Simulation summary

Hf$_7$WC$_8$ (Fm$\bar{3}$m) by r2SCAN -> bulk modulus 264 GPa
CdSc$_2$SeS$_3$ (R$\bar{3}$m) by r2SCAN+rVV10 -> density 3.92 g/cm³, energy above competing phases 18 meV/atom, cohesive energy 4.87 eV/atom